First-principles data

r2SCAN on r2SCAN+rVV10 geometries predicts that a surface Mo atom (bonded to 2 O and 10 Mo, and to Cl of the adsorbate; 1.2 Å below the adsorbate-free surface's top heavy atom; one of 2 alike) beside reacted HfCl4 (split into Cl3Hf (on Mo and O) and Cl (on Mo)) on Mo(110) with half a monolayer of O adsorbed at three-fold hollows in a (2×1) pattern (surface concentration Γ = 0.89 nm⁻²) (remark: other products may be lower) has a Bader charge of Mo (ground state) of 0.69 e, a Bader charge of Mo (with the core hole, counting its charge) of 0.23 e and a range of the initial-state Mo 3d5/2 shifts over the like atoms (highest less lowest) of 0.08 eV.